DFT results

Crystal & Space group & Theory & Result \\
\hline
Cs4Pa3USe12 & Im-3m & r2SCAN+rVV10 & electrons per atom (filled shells, Cs 5p) 6.0; band centre from the valence band top (filled shells, Cs 5p) -7.85 eV; electrons per atom (filled shells, Pa 6d) 2.8; electrons per atom (filled shells, Pa 5f) 1.7; band centre from the valence band top (filled shells, Pa 5f) -1.57 eV; electrons per atom (filled shells, U 6d) 2.7 \\
CaLaNiSi & R3m & r2SCAN+rVV10 & field gradient Vzz (Si) 1.34 ×10²¹ V/m²; field gradient's asymmetry (Si) 0.00 \\
orthorhombic WF$_{6}$ & - & r2SCAN+rVV10 & electron mass (along b) 16 m_e; electron mass (along c) 20 m_e; electron mass (along a) 24 m_e \\
Mg$_{2}$HgTe$_{3}$ & Cc & r2SCAN+rVV10 & elastic constant (C46) -5.2 GPa \\